Simulation summary

Calculations on a Ge_Ga center (site 4 of 4) in trigonal Ga2InN3 (P3m1) (25% Ge doping) with WC (remark: doubtful) yield a net spin moment of the cell of 0.007 μB and a largest spin moment on one atom of 0.001 μB.
With r²SCAN, we obtain for tetragonal ordered InP0.5As0.5(110) surface (I-42d) (slab thickness = 12.9 Å) an ionization potential of 5.25 eV.
With r²SCAN, we obtain for a neutral V_Cl center in cubic PdRbCsCl6 (F-43m) (36 atoms/cell) a mean outward shift of the defect site's first shell of neighbours of 0.039 Å and a largest shift of a host atom of 0.172 Å.
With PBE, we obtain for orthorhombic Li4GeS4 (Cmcm) an electron effective mass of 0.69 m_e.